Crystal & Symmetry & Case & Method & Remark & Result \\
\hline
bare (111)-oriented copper surface & - & N atom (in N2; bonded to N, and to Cu of the surface) of reacted N2O (split into N2 (on Cu) and O (on Cu)), coverage 1.14 × 10¹⁴ cm⁻² & PBEsol ΔSCF on r2SCAN+rVV10 geometries & not checked against measurements; other products may be lower & core-level N 1s binding-energy shift (relative to N bonded to N and O in gaseous N2O, after adding the adsorbate-free surface's work function) -6.87 eV \\
SnF$_4$ (001) surface & - & reaction Sn* + 4 F* + 4 Hhfac(g) → Sn vacancy + Sn(hfac)4(g) + 4 HF(g) at a top Sn atom (originally bonded to 6 F), simulation cell with a 1.65 nm² cross-section parallel to the surface & r2SCAN+rVV10 & this method missed its lab check on which materials etch & overall reaction energy per atom removed 4.12 eV \\
H/Si(100)-(2×1) at one H per dimer atom & - & reaction RuCpEt(CO)2 → Ru(C5H5)(CO)2* + Et* (opening one of the surface's Si-Si bonds; RuCpEt(CO)2 = dicarbonyl(cyclopentadienyl)(ethyl)ruthenium), A = 1.18 nm², P = 10 Pa & transition-state theory on HSE06-D3(BJ)//r2SCAN+rVV10 & r2SCAN+rVV10 missed its lab check on sticking probabilities; with estimated vibrations & log10 of the rate constant of the reaction from the adsorbed state in s⁻¹ (250 °C) -8.1 \\
Si:N (Fd-3m, [N] = 7.7×10²⁰ cm⁻³, 1.56% of Si sites) & - & periodic doping, neutral charge state, lattice vectors held at pristine r2SCAN values, 3m symmetry at the dopant, SOC off & HSE06 on r2SCAN geometries & not checked against measurements; another form is close in energy, and other methods may prefer it & calculated mean energy of the majority-spin impurity band in the gap (above the valence band edge) 0.07 eV; calculated bottom of the majority-spin impurity band in the gap (above the valence band edge) 0.04 eV; calculated top of the majority-spin impurity band in the gap (above the valence band edge) 0.14 eV; filling of the majority-spin impurity band in the gap 100 %; share on N of the majority-spin impurity band in the gap 9 %; share on N's neighbors of the majority-spin impurity band in the gap 35 % \\
Y,Ta-codoped polar orthorhombic ZrO$_2$ (Pca2₁) with 6.25% Y and 6.25% Ta on the cation sites & - & ε$_{xx}$ = ε$_{yy}$ = +2% referred to the polar phase's (001) plane, this phase's own lowest-energy orientation, one SQS realization, Zr$_{28}$Y$_2$Ta$_2$O$_{64}$ & DFT (PBEsol) & not checked against measurements & energy relative to the polar Pca21 film -10.1 meV per formula unit \\
electron-impact production of F⁺ from gaseous CdF with neutral Cd and 2 free electrons in the final state & - & - & r2SCAN-D4//ωB97X-D3(BJ) & not checked against measurements & thermochemical threshold energy at 0 K 20.25 eV \\
dissociative (e,2e) ionization of gas-phase GeH$_3$(SiH$_3$) to SiH$_3$⁺ and neutral GeH$_3$ & - & - & PBE0-D3(BJ)//ωB97X-D3(BJ) & not checked against measurements & thermochemical threshold energy at 0 K 11.27 eV \\
HCl adsorbed on the Co/Si termination of CoSi(100) & - & - & optB88-vdW//rev-vdW-DF2 & the same calculation in rev-vdW-DF2 missed its lab check & adsorption energy (negative if bound) -0.47 eV \\
oxygen interstitial (O_i) in a-In-Ga-Zn-O with In:Ga:Zn = 2:1:2 & - & site where the defect of charge 0 relaxes into a peroxide species, one O with Ga and In neighbors at 1.98 and 2.24 Å, its partner with Zn neighbors at 1.95 and 1.99 Å & DD-PBE0 & a learned potential made the glass; not checked against measurements, and a related check on crystals missed; a single hole may be bound too weakly; one site in one model; a lower form of another sort isn't counted & effective correlation energy U -1.28 eV \\
thermal-mode ALD of NiSi, step 1 NiCl$_2$, step 2 SiH$_4$, on the NiSi(111) growth surface with both Ni and Si in the terminating layer & - & doses: 10 Pa for 2 s then 100 Pa for 10 s, with 5 s purges & a mean-field microkinetic model on optB88-vdW//rev-vdW-DF2 (worse than guessing on published processes) & this model missed its lab check; growth from the precursor alone may be false; some by-products' volatility is assumed; no growth of NiSi, with solid NiCl2 favoured; that may be false, as this functional puts deposition too far uphill; not yet steady & net Ni growth per cycle (100 °C) 0.014 atoms/nm²; net Si growth per cycle (100 °C) 0.00 atoms/nm² \\
a-SiO$_2$ with 4.1 OH/nm² & - & reaction O-H* + O-AlMe(OiPr)* → (O)2Al(OiPr)* + CH4 (later ligand exchange; following O-H* + AlMe2(OiPr) → O-AlMe(OiPr)* + CH4; the grafted Al is bonded to one O and one OH of the surface), cell cross-section 1.45 nm² parallel to the surface & ωB97M-V//r2SCAN+rVV10 with a CCSD(T) cluster correction & not checked against measurements; one patch of a glass that a learned potential made & reaction energy (to the separated products) -0.12 eV \\
a-TiO$_2$ (4.1 OH/nm²) & - & reaction O-H* + HfCp2Cl2 → O-Hf(C5H5)Cl2* + CpH (with further changes of bonds; HfCp2Cl2 = dichlorobis(cyclopentadienyl)hafnium), A = 1.46 nm², P = 10 Pa & transition-state theory on r2SCAN+rVV10 & this method missed its lab check on sticking probabilities; one patch of a glass that a learned potential made; with estimated vibrations & log10 of the prefactor of the reaction from the adsorbed state in s⁻¹ (250 °C) 12.6; log10 of the rate constant of the reaction from the adsorbed state in s⁻¹ (250 °C) 6.1 \\
bond scission of adsorbed CH$_2$C(C)CH that gives CH$_2$C(C)C* and H* on ruthenium (0001) & - & - & harmonic transition-state theory on optB88-vdW//rev-vdW-DF2 & the same calculation in rev-vdW-DF2 missed its lab check on barriers & log10 of the forward rate constant in s⁻¹ (200 °C) 5.5; log10 of the forward rate constant in s⁻¹ (300 °C) 6.8; log10 of the forward rate constant in s⁻¹ (400 °C) 7.8; log10 of the backward rate constant in s⁻¹ (300 °C, per site at unit coverages) 8.5 \\
cubic boron arsenide & F-43m & fluorine interstitial, -1 charge state, 1 × 10²⁰ defects per cm³, excluding phonon scattering by free carriers & r2SCAN + T-matrix and Boltzmann transport & this method missed its lab check on dopants that give free carriers & lattice thermal conductivity at 300 K (free paths limited by boundaries to 20 nm) 21.8 W/(m K); lattice thermal conductivity at 300 K (free paths limited by boundaries to 100 nm) 72.4 W/(m K); lattice thermal conductivity at 300 K (free paths limited by boundaries to 1000 nm) 182 W/(m K) \\
surface reaction Mo(NH$_2$)F$_6$(ads) → Mo(HF)(NH)F$_5$(ads) on Mo/N-terminated β-Mo$_2$N(001) & - & - & harmonic transition-state theory on RPBE//rev-vdW-DF2 & only an estimate, as no saddle converged & log10 of the forward rate constant in s⁻¹ (200 °C) 1.1; log10 of the forward rate constant in s⁻¹ (300 °C) 3.1; log10 of the forward rate constant in s⁻¹ (400 °C) 4.6 \\
GeH$_2$(OH)–SiH$_3$ + H2O (aqueous Ge–Si cleavage, SiGe cluster model) & - & model with 3 extra explicit waters, reacting directly in pure water without forming an adduct & LC-ωPBE-D3(BJ)/SMD//B3LYP-D4 & this method missed its lab check; ωB97M-V's barriers for Ge and SiGe are far above those from measured etch rates & Gibbs energy barrier at 25 °C (largest rise from the reactants or any minimum reached first) 179.2 kJ/mol; log10 of the Eyring rate per bond in s⁻¹ (25 °C, in pure water) -18.6 \\
germanium (100)-(2×1) with a single chlorine on each dimer atom & - & etch step (*Ge)GeCl3 → *GeCl + GeCl2(g) (GeCl2 leaving; once the site has reacted with 2 Cl2), simulation cell with a 1.28 nm² cross-section parallel to the surface & transition-state theory on rev-vdW-DF2//r2SCAN+rVV10 & r2SCAN+rVV10 missed its lab check on barriers; includes the strain of a crowded layer & log10 of the rate constant of crossing the barrier in s⁻¹ (25 °C) 8.0; log10 of the rate constant of crossing the barrier in s⁻¹ (250 °C) 10.1; log10 of the rate constant of crossing the barrier in s⁻¹ (600 °C) 11.2 \\
an extra Ir atom in amorphous HfSiO4 & - & charge +3, mean over cells' lowest sites & r2SCAN meta-GGA & a learned potential made the glass & Bader charge of Ir 1.42 e; net spin moment 0.7 μB \\
gas-phase dissociative ionization e⁻ + HfMe3 → HfMe2⁺ + CH3 + 2 e⁻ & - & - & PBE0-D3(BJ)//ωB97X-D3(BJ) & not checked against measurements & thermochemical threshold energy at 0 K 9.40 eV \\
amorphous oxide with a metal composition of In:Ga:Zn = 5:1:3 & - & O atom (bonded to 2 In and 1 Zn at 1.97 to 2.07 Å), defect-free quenched configuration #4 & r2SCAN meta-GGA & such values missed their lab check; a learned potential made the glass & quadrupole coupling C_Q of ¹⁷O 5.05 MHz; field-gradient asymmetry η 0.49 \\
Y2Pt & Pnma & r2SCAN structure, axes b < a < c & LAK & - & ballistic conductance per area (across the (001) plane) 0.330 ×10¹⁵ S/m²; ballistic conductance per area (across the (100) plane) 0.242 ×10¹⁵ S/m²; ballistic conductance per area (across the (010) plane) 0.431 ×10¹⁵ S/m²; ballistic conductance per area (across the (110) plane) 0.384 ×10¹⁵ S/m²; ballistic conductance per area (across the (101) plane) 0.279 ×10¹⁵ S/m²; ballistic conductance per area (across the (011) plane) 0.409 ×10¹⁵ S/m² \\
reaction RuH2(PF3)4(g) + 3 [AlH(CH3)2]2(g) → RuAl6(s) + 4 PF3(g) + 4 H2(g) + 12 CH3(g) & - & - & optB88-vdW//rev-vdW-DF2 & this method missed its lab check, putting depositions too far uphill & electronic reaction energy 23.75 eV; reaction free energy with each gas at 1 bar (200 °C) 11.74 eV; reaction free energy with each gas at 1 bar (300 °C) 9.56 eV; reaction free energy with each gas at 1 bar (400 °C) 7.40 eV \\
aqueous-phase Si(OSiH$_3$)$_2$(OH)-Cl & - & bond at the dash intact, prior to any attack & B3LYP-D4/C-PCM & - & Si-Cl distance (bond to the leaving group) 2.073 Å \\
Al(C$_2$H$_5$)$_3$Cl(ads) → Al(C$_2$H$_5$)$_2$Cl(ads) + C$_2$H$_5$(ads) on mixed-terminated (Al/Rh) RhAl(110) & - & - & harmonic transition-state theory on rev-vdW-DF2 & this method missed its lab check on barriers & log10 of the forward rate constant in s⁻¹ (200 °C) 10.6; log10 of the forward rate constant in s⁻¹ (300 °C) 10.9; log10 of the forward rate constant in s⁻¹ (400 °C) 11.1; log10 of the backward rate constant in s⁻¹ (300 °C, per site at unit coverages) 3.9 \\
wurtzite AlN with 16.7% Li and 16.7% P on the cation sublattice & - & fully relaxed Al$_{32}$Li$_8$P$_8$N$_{48}$ supercell, one special quasi-random structure & HSE06 hybrid DFT & the same calculation in r2SCAN+rVV10 missed its lab check & optical permittivity perpendicular to c 4.31; optical permittivity along c 4.48 \\
Ni substituting for one Rh atom 0.7 Å beneath the stepped Rh(211) surface & - & - & r2SCAN+rVV10 on rescaled rev-vdW-DF2 geometries & the same calculation in rev-vdW-DF2 missed its lab check on pure metals; the slab may have a lower magnetic state & substitution energy (Ni taken from ferromagnetic solid Ni, Rh returned to solid Rh) 0.14 eV; segregation energy (from the like site 4.5 Å deep, negative if this site is favored) -0.15 eV \\
the aqueous conversion of [Bi(NH3)5(H2O)2]³⁺ (distorted pentagonal bipyramidal, singlet) to [Bi(NH3)5(H2O)]³⁺ (octahedral, singlet) & - & balanced by liquid water & ωB97M-V/SMD//B3LYP-D4 with no outer waters & not checked against measurements & standard Gibbs energy change at 25 °C -5.7 kJ/mol \\
the reaction MoO(CH2CHCHCH2)* → Mo(CH2CHCHCH2)* + O* on Mo(110) & - & - & RPBE//rev-vdW-DF2 & close to its periodic image, so may depend on the cell's size; no saddle was found on the path & energy of the proposed path's top above the adsorbed reactant 0.61 eV \\
the gas-phase ion-pair formation e⁻ + C2HF3 → CF2=CH⁺ + F⁻ + e⁻ & - & parent molecule: trifluoroethylene & B2GP-PLYP-D3(BJ)//ωB97X-D3(BJ) & not checked against measurements; a ground state's spin is unsure & thermochemical threshold energy at 0 K 11.90 eV \\
an adatom of F on free-standing monolayer 2H-MoSe2 & - & - & HSE06 hybrid DFT & such values missed their lab check & transition level above valence band (+1/0) 0.45 eV; transition level below conduction band (+1/0) 1.52 eV; transition level relative to the vacuum level (+1/0) -5.27 eV; transition level above valence band (0/-1) 0.91 eV; transition level below conduction band (0/-1) 1.06 eV; transition level relative to the vacuum level (0/-1) -4.81 eV \\
non-crystalline In-Ga oxide of metal composition In:Ga = 1:1 & - & Ga atom (bonded to 5 O at 1.88 to 2.16 Å), defect-free quenched configuration #2 & HSE06 on r2SCAN geometries & such values missed their lab check; a learned potential made the glass & quadrupole coupling C_Q of ⁷¹Ga -10.2 MHz \\
the reaction AlH3Cl* → AlH3* + Cl* on Al-terminated γ-TiAl(110) & - & - & RPBE//rev-vdW-DF2 & a bond is so stretched that an adsorbate may be little more than its pieces; the saddle has no imaginary mode on a rigid slab & activation barrier from the adsorbed reactant 0.79 eV \\